DFT results

With DFT (PBEsol), we obtain for a sheet of MoSSe (+3% biaxial strain in its plane) (remark: without LO-TO splitting) an ω<sub>max</sub>(Γ) of 414 1/cm.

With PET-MAD-S 1.6 (machine-learned potential), we obtain for Ti3Ta5C4 in P3m1 (remark: without LO-TO splitting) an ω<sub>max</sub>(Γ) of 653 1/cm.